Computed values

DFT (r2SCAN) gives Ca4Ga3Si5 (space group P-6m2) a ΔH$_f$ of -0.48 eV atom⁻¹.

r²SCAN+rVV10 predicts that CsAg3Te2 (space group C2/m) has a ΔH$_f$ of -0.48 eV atom⁻¹.